At the DFT-HSE06 level, lithium arsenate [P-43n, cubic] ((001) biaxial strain, ε = +1.5%) shows a calculated direct gap Eg,dir of 5.945 eV, a median of the energy distribution of optical transitions of 12.47 eV, a strain energy of 1.663 meV per atom and an average of the two in-plane principal stresses (tension taken as positive) of 2.045 GPa.
At the DFT-r2SCAN level, Mg2Cd4Se4TeS [Cm] (on the lattice of Mg2Zn4Se4TeS) (remark: doubtful: a control may not isolate what it is meant to, or may not be quite as described) shows a calculated direct gap Eg,dir of 1.684 eV.
According to HSE12s, Sn2Al2AgLiSe8 [Imm2, orthorhombic] has a calculated direct gap Eg,dir of 0.892 eV and a median of the energy distribution of optical transitions of 5.350 eV.
At the DFT-HSE06 level, zircon-type scandium phosphate [I4_1/amd, tetragonal] (ε_[100] = +1.6%, uniaxial) shows a calculated direct gap Eg,dir of 6.928 eV.